DFT results

| Formula | Space group | Theory | Theoretical direct gap E_g,dir [eV] |
|---|---|---|---|
| AsMgNa | P4/nmm, no. 129 | GW (G₀W₀@LDA) | 1.622 |